DFT results

crystal  space group  system  functional  remark  result
La6YSe8  I4/mmm  neutral La vacancy, 30-atom cell, from the pure elements  DFT-r2SCAN  -  formation energy E_f 2.22 eV
Os₇Sc₄Ge₆  Im3̄m, cubic  tantalum substituting for scandium, 1 in 8  DFT-r2SCAN  -  substitution energy 0.90 eV
ScNaCs₂H₆(110) slab  Fm3̄m, cubic  6.3 Å film  DFT-r2SCAN  -  surface formation energy 0.31 J/m^2
In₂PdPtBa(100) slab  P4/nmm, tetragonal  7.1 Å film  MS0  doubtful: it includes the strain energy of another functional's geometry  surface formation energy 0.78 J/m^2
UNi4Zn  F-43m  In substituting for Zn, 1 in 4  HISS  -  density of states N(E) averaged over approximately EF ± 0.4 eV 0.621 states/eV per atom
SnPbSTe  C2/m, monoclinic  -  DFT-r2SCAN  -  lattice parameter b 4.367 Å; c-axis lattice parameter 14.44 Å; mean separation ⟨d⟩ between tellurium and its 6 closest neighbors 3.194 Å
AlNiPtMg  F4̄3m, cubic  neutral missing platinum atom, 32-atom cell, from the pure elements  DFT (LDA)  -  formation energy E_f 1.85 eV
TiRh5Ga4  P4/mmm  (110) surface, 8.3 Å film  HSE12s  -  density of states N(E) averaged over approximately EF ± 0.2 eV 0.339 states/eV per atom
1T-niobium disulfide  P3̄m1, trigonal  germanium substituting for niobium, 1 in 9  r2SCAN+D3(BJ)  -  density of states N(E) averaged over approximately EF ± 0.4 eV 0.455 states/eV per atom
Ir₃Ba₂O₈  C2/m, monoclinic  neutral iridium interstitial, 26-atom cell  DFT-PBEsol  doubtful: the average over energy may be far from the value at the Fermi level itself, and can even change the other way  density of states N(E) averaged over approximately EF ± 0.4 eV 0.436 states/eV per atom
Pt₂TaS₃Se₃  Cm, monoclinic  sheet, 2 layers  r2SCAN+D3(BJ)  -  average nearest-neighbor distance 2.419 Å; vertical distance between the top and bottom atoms 8.916 Å; average spacing between neighboring layers 5.755 Å
AuAg  Imma  (001) surface, 16.2 Å film  DFT-PBEsol  -  E_vac − EF 4.74 eV